Formula; Space group; System; Method; Remark; Result
F⁻-assisted hydrolysis of the Si–Si bond in the silicon cluster model Si(SiH₃)(OH)₂-SiH₃ in aqueous solution; -; 3 further explicit waters, etchant at 1 mol/L, associative path; ωB97M-V/SMD//B3LYP-D4; this method missed its lab check; "electronic energy of the reactant complex relative to the separated reactants -54.4 kJ/mol; electronic energy of the first transition state relative to the separated reactants (Si-O forms and H transfer) 9.6 kJ/mol; electronic energy of the first intermediate relative to the separated reactants (adduct) -3.4 kJ/mol; electronic energy of the second transition state relative to the separated reactants (Si-Si breaks) 4.4 kJ/mol; electronic energy of the second intermediate relative to the separated reactants (with the bond broken and a new group on the center) -13.0 kJ/mol; electronic energy of the third transition state relative to the separated reactants (2 H transfers) -2.8 kJ/mol"
InGaZnO₄ (R3m) with [Nb_Zn] = 7.7×10²⁰ cm⁻³ (6.25% of all Zn sites); -; crystal with Ga and Zn in separate layers, periodic array of neutral dopants, at the undoped r2SCAN lattice, no spin-orbit coupling; TASK on r²SCAN geometries; "not checked against measurements; dopant states pin the Fermi level, so the carrier count is an estimate"; "share of the conduction band edge on Nb 0.3 %; spin splitting of the conduction band edge (minority minus majority) 0.031 eV"
AlCl₃ on TiN(111) with surface NH groups at full coverage in the next nitrogen lattice positions; -; coverage 1.08 per nm², intact; vdW-DF2; "not checked against measurements; an idealized termination; a bond of the surface opens"; adsorption energy (against half a free Al2Cl6 molecule) -1.25 eV
splitting of Al(C₂H₅)Br* into AlBr* and C₂H₅* on Al-terminated γ-TiAl(110); -; -; r²SCAN+rVV10//rev-vdW-DF2; "the same calculation in rev-vdW-DF2 missed its lab check; the slab's lower magnetic state isn't used; the top lies below the separated reactants or products"; activation barrier from the adsorbed reactant 0.38 eV
GaMe2Cl adsorbed on bare Cu(111); -; coverage 1.14 per nm², reacted: split into GaC2H6 (on Cu) and Cl (on Cu), 1 Ga-Cl bond opened; rev-vdW-DF2; -; shortest bond from adsorbate Ga to surface Cu 2.58 Å
C; Fd3̄m, no. 227; As substitutional, in its lowest form at each charge; r²SCAN; -; "lowest principal value of the elastic dipole (positive if it expands the crystal) (charge 0) 26.3 eV; middle principal value of the elastic dipole (positive if it expands the crystal) (charge 0) 37.1 eV; highest principal value of the elastic dipole (positive if it expands the crystal) (charge 0) 37.1 eV"
perovskite-type GdScO₃; -; (001) film at +2% biaxial strain, space group P21/m, pseudocubic axes a ≤ b, single domain at 0 K and fixed strain; PBEsol; not checked against measurements; "permittivity between fields of ±1 MV/cm (normal to the film) 22.4; polarization induced by 1 MV/cm (normal to the film) 1.90 μC/cm²; energy density stored at 1 MV/cm (normal to the film) 0.94 J/cm³"
substrate-free Hf₀.₅Zr₀.₅O₂ film with a thickness of 8 cation layers, cut parallel to the (101) plane of the polar Pca21 crystal; -; polar axis c, Hf and Zr in alternate planes, with 1 × (O replaced by 2 F) on each face per 37 Å² cell; one-shot HSE06 on r²SCAN+rVV10 orbitals and geometries; not checked against measurements; energy of the crystal that it was cut from relative to the bulk monoclinic (P21/c) phase 66.1 meV per cation
isolated Be⁰–Zn⁰ atom pair; -; lowest electronic state found, spin-unrestricted; scalar-relativistic CCSD(T); unlike r2SCAN's; net number of unpaired spins (1.6 Å apart) 0.00
cubic InAs; F4̄3m, no. 216; Ag replacing In; r²SCAN+rVV10 with HSE06 band edges; "spin-orbit coupling matters here, and is left out; less sure for a partly filled d or f shell; may be too deep; only probably shallow; this method missed its lab check"; "transition level above valence band (0/-1) 0.17 eV; transition level below conduction band (0/-1) 0.26 eV"
the gas-phase reaction TaCl3(NMe2)2 → TaCl3(NMe2) + NMe2; -; -; a collision-limit estimate on r²SCAN-D4//PBE0-D3(BJ); not checked against measurements; "log10 of an upper bound on the high-pressure rate constant in s⁻¹ (200 °C) -11.2; log10 of an upper bound on the high-pressure rate constant in s⁻¹ (300 °C) -5.8; log10 of an upper bound on the high-pressure rate constant in s⁻¹ (400 °C) -2.0"
monoclinic HfO2(001) between TaC(001) electrodes; -; "Ta atom (bonded to 1 O at 2.19 Å and 5 C at 2.20 to 2.30 Å; in the electrode's outer plane) in a stack"; PBEsol ΔSCF on r²SCAN geometries; "atoms' shifts narrowly missed their lab check; one small model of the interface"; "difference of the Ta 4f binding energy from that of gaseous TaF5 (the solid's counted from the Fermi level, and the gas's from the vacuum level) -11.46 eV; core-level Ta 4f binding-energy shift (relative to the mean line inside the electrode) 0.14 eV; initial-state part of the Ta 4f shift (relative to the mean line inside the electrode) 0.17 eV; final-state (screening) part of the Ta 4f shift (relative to the mean line inside the electrode) -0.03 eV"
gas-phase reaction C6H5NH2 + Si(OCH3)(OSiH3)3 → Si(OH)(OSiH3)3 + C6H5NHCH3; -; "second reactant: a molecular model of a methoxy group; surface modeled: silica"; PBE0-D3(BJ)//ωB97X-D3(BJ); not checked against measurements; activation enthalpy at 298 K (from separated reactants, singlet path) 263.2 kJ/mol
an extra Ir atom in amorphous TaB2; -; relaxed from the largest voids, mean over sites; r²SCAN; "this method missed its lab check; a learned potential made the glass; other atoms move most in some hops; single hops understate the barrier to diffusion"; "barrier of the easiest single hop 1.82 eV; solution energy at the easiest hop's saddle (against bulk Ir) 2.07 eV"
three-coordinated Si dangling-bond site (all three neighbours O) near the interface of SiO₂ on a Si(001) substrate, interface model 2; -; 2.6 Å into the amorphous SiO2 from interface 1, total charge 0, reaction: Si-H + HF → Si-F + H2; RPBE; "one path at one site in one model; not checked against measurements"; "forward barrier 1.75 eV; reverse barrier 2.71 eV; reaction energy (final less initial state) -0.96 eV"
diamond cubic Si; Fd3̄m, no. 227; C-Zn pair (C_Si–Zn_Si), charge 0, C3v symmetry, atom: the defect's C, with 3 Si and 1 Zn as neighbours; r²SCAN; "a nearby empty level may soften the modes too much; another spin is lower in r2SCAN"; "single-atom (Einstein) wavenumber (stiffest axis, with all other atoms held) 598 cm-1; single-atom (Einstein) wavenumber (middle axis, with all other atoms held) 592 cm-1; single-atom (Einstein) wavenumber (softest axis, with all other atoms held) 502 cm-1"
Ge(111) surface covered with adsorbed hydrogen; -; reaction SiH2(g) + H* → SiH3* (insertion in a surface bond) at a surface Ge atom, 1.25 nm² cell; rev-vdW-DF2//r²SCAN+rVV10; "not checked against measurements; a structure isn't fully relaxed"; reaction energy (from the separated reactants to the product) -2.88 eV
HfO₂ with the monoclinic P21/c structure and 6.25% cationic substitution by Sn; -; stress-free, one quasi-random Hf30Sn2O64 cell; r²SCAN+rVV10; not checked against measurements; "shortest edge of the pseudocubic cell 5.092 Å; middle edge of the pseudocubic cell 5.176 Å; longest edge of the pseudocubic cell 5.270 Å"
isolated S⁰–Ag⁰ atom pair; -; lowest electronic state found, classical scattering by the repulsive part of the potential, by centre-of-mass energy; scalar-relativistic PBE0; not checked against measurements; "momentum-transfer cross section (at 100 eV) 3.75 Å²; momentum-transfer cross section (at 300 eV) 2.35 Å²; momentum-transfer cross section (at 1000 eV) 1.25 Å²; momentum-transfer cross section (at 3000 eV) 0.605 Å²"
a-InGaZnO₄ (low density, 4.75 g/cc); -; "O atom (bonded to 3 In; 3.47 Å from the defect) at an O vacancy (charge +2; the missing O was bonded to 2 In and 1 Ga; nearest metals Ga at 1.7 Å, In at 2.5 Å, In at 2.7 Å, Zn at 3.1 Å and In at 3.4 Å)"; LAK on r²SCAN geometries; "such values missed their lab check; a learned potential made the glass"; quadrupole coupling C_Q of ¹⁷O 3.64 MHz
La4C2Cl5; Immm; r2SCAN structure, axes a < b < c; PBEsol; without dispersion, so weakly bound layers or chains may lie too far apart; "product ρλ of resistivity and mean free path (constant mean free path, along a) 25.3 ×10⁻¹⁶ Ω m²; product ρλ of resistivity and mean free path (constant mean free path, along b) 202 ×10⁻¹⁶ Ω m²; product ρλ of resistivity and mean free path (constant mean free path, along c) 2510 ×10⁻¹⁶ Ω m²; product ρλ of resistivity and mean free path (constant mean free path, from the conductivity's mean over directions) 67.0 ×10⁻¹⁶ Ω m²"
the reaction Ru(Cp)* → Ru* + (Cp)* on Ru(10-15); -; -; rev-vdW-DF2; this method missed its lab check; activation barrier from the adsorbed reactant 1.04 eV
gas-phase EI fragmentation MoO(NH₂)₂ + e⁻ → [Mo(NH₂)₂]⁺ + O + 2e⁻; -; -; PBE0-D3(BJ)//ωB97X-D3(BJ); "not checked against measurements; a ground state's spin is unsure"; thermochemical threshold energy at 0 K 13.03 eV
isolated Mn⁰–Fe⁰ atom pair; -; lowest electronic state found, relative to the separate atoms; scalar-relativistic r²SCAN; not checked against measurements; "interaction energy (1.8 Å apart) 0.373 eV; interaction energy (2 Å apart) -0.570 eV; interaction energy (2.2 Å apart) -1.292 eV"
Hf adatom defect on a suspended 1T-SnS₂ monolayer; -; -; HSE06; "the same atoms are lower as another defect; such sites, shapes and spins missed their lab check"; "height of the Hf atom above the sheet's outer atomic plane (charge +1) 0.67 Å; Bader charge of the Hf atom (charge +1) 1.93 e; net spin moment (charge 0) 0.0 μB; distance from the Hf atom to its nearest neighbour, S (charge 0) 2.36 Å; height of the Hf atom above the sheet's outer atomic plane (charge 0) 0.63 Å; Bader charge of the Hf atom (charge 0) 1.91 e"
monoclinic HfO₂; -; Ru replacing Hf, charge +2, spin 1, about C1 symmetry, nucleus: O with 1 Ru at 1.91 Å and 2 Hf at 2.19 Å, 1.91 Å from the atom with the most spin; r²SCAN on HSE06 geometries; in a test radical the isotropic part was over 25% off the all-electron value; "isotropic ¹⁷O hyperfine coupling a -13.6 MHz; axial ¹⁷O hyperfine coupling b (A∥ = a + 2b) -13.0 MHz"
clean m-ZrO₂(001); -; "surface O atom (bonded to 4 Zr; 2.6 Å below the surface's top heavy atom; one of 4 alike)"; r²SCAN+rVV10; the surface is metastable, as it has a lower form; "shortest bond length O-Zr 2.06 Å; longest bond length O-Zr 2.55 Å"
gas-phase reaction Cu(hfac)2(SMe2) → Cu(hfac)2 + Me2S; -; hfac: hexafluoroacetylacetonato; PBE0-D3(BJ); this method missed its lab check; "bond dissociation enthalpy at 298 K 54.3 kJ/mol; reaction entropy at 298 K and 1 bar 149 J/(mol K)"
H₃PO₄-promoted aqueous-phase hydrolysis of the Si-O linkage in the Si(OSiH₃)F₂-OSiH₃ cluster representing SiO₂; -; 3 further explicit waters, etchant at 1 mol/L, associative path; ωB97M-V/SMD//B3LYP-D4; "this method missed its lab check; the change with temperature is unreliable"; "Gibbs energy barrier at 80 °C (largest rise from the reactants or any minimum reached first) 69.1 kJ/mol; log10 of the Eyring rate per bond in s⁻¹ (80 °C, 1 mol/L of etchant) 2.7; Gibbs energy barrier at 160 °C (largest rise from the reactants or any minimum reached first) 86.6 kJ/mol; log10 of the Eyring rate per bond in s⁻¹ (160 °C, 1 mol/L of etchant) 2.5"
MoO(OH)(ads) on β-Mo₂N(001) (Mo/N-term.); -; -; RPBE//rev-vdW-DF2; the same calculation in rev-vdW-DF2 missed its lab check; formation energy (against Mo(s), H2O(g) and H2(g)) -1.17 eV
Zn substituting for Hf near the a-HfO₂/a-In₃GaZn₂O₈ interface; -; 5.8 Å into the amorphous HfO2 from interface 2, at a site bonded to 6 O; HSE06; "one site in one model; a metastable level; this method missed its lab check; includes rebonding"; "vertical level above valence band of amorphous In3GaZn2O8 (charge -1 to -2) 2.62 eV; relaxation energy after the vertical transition (charge -1 to -2) 1.45 eV; mass-weighted displacement ΔQ between the charge states (-1/-2) 7.0 amu^½ Å"
substitutional N on the O site in the Ti₃AlC(001)/m-HfO₂(001)/Ti₃AlC(001) metal–insulator–metal stack; -; 8.7 Å from the electrode's outer plane at interface 1, in the monoclinic HfO2, at a site bonded to 3 Hf, 7.5×10¹³ per cm²; r²SCAN; one site in one model; "charge state at the electrode's Fermi level -1 e; number of Bader electrons that the electrode gains from the defect -0.16; Bader charge of the N atom -1.68 e; length of the N atom's shortest bond, to Hf 1.98 Å"